Q: What does HSE06 on r²SCAN geometries give for Sn-doped 4H-SiC (P6₃mc, 1.3×10²¹ cm⁻³, 2.78% of C sites substituted) (neutral dopant in a periodic supercell, hexagonal site with 4 Si neighbors, undoped r2SCAN lattice parameters, 3m site symmetry, without SOC) (remark: not checked against measurements; another form is close in energy, and other methods may prefer it; the valence band edge is ill-defined)?
A: The calculated mean energy of the third-lowest Sn p level in the gap (above the valence band edge) is 1.12 eV, the calculated bottom of the third-lowest Sn p level in the gap (above the valence band edge) is 1.12 eV, the calculated top of the third-lowest Sn p level in the gap (above the valence band edge) is 1.12 eV, the filling of the third-lowest Sn p level in the gap is 100 % and the share on Sn of the third-lowest Sn p level in the gap is 34 %.